Computed values

Crystal	Symmetry	Case	Method	Remark	Result
Fe6PtNi	P4/mmm	P4/mmm order with 67% unlike pairs	AM05	doubtful: it includes the strain energy of another functional's geometry	energy relative to the ordered Fm3̄m structure -11.87 meV atom⁻¹
Hf3Al	Pm-3n	on the lattice of Nb3Al	HSE06	-	compression modulus 204 GPa
tetragonal Co₂PdSi₂	P4/mbm	-2.4% biaxial strain in the (100) plane	r²SCAN	-	c-axis lattice parameter 2.563 Å; density 8.297 g/cc; average nearest-neighbor distance ⟨dNN⟩ 2.334 Å; smallest first-neighbour distance of silicon 2.300 Å; longest center-to-vertex distance in the Si coordination polyhedron 2.839 Å; out-of-plane strain ε⊥ for the (100) orientation 2.148 %
tetragonal NbTe₄	P4/mcc	+0.75% biaxial strain in the (100) plane	PBEsol+DMFT	-	maximum long-time d-shell magnetic moment in the paramagnetic phase 0.101 Bohr magnetons; largest instantaneous d-shell magnetic moment 1.744 Bohr magnetons; quasiparticle mass enhancement 1.062
Ge8H24N6NiO4	P-1	-	HSE06	doubtful: it includes the strain energy of another functional's geometry	enthalpy of formation -0.06 eV/atom
trigonal AgF₆PtRb	P312	-	HSE06	-	calculated Eg^dir 4.091 eV
RbCoC4O4	I-4	-	BEEF-vdW	-	average electron effective mass 2.70 m_0
Mg2RuH6	Fm-3m	-2% uniaxial strain along [111]	HSE06	-	cell length a 6.554 Å; density 3.675 g/cc; average nearest-neighbor distance ⟨dNN⟩ 1.807 Å; smallest first-neighbour distance of ruthenium 1.667 Å; longest center-to-vertex distance in the Ru coordination polyhedron 1.667 Å; avg. transverse strain εT 0.470 %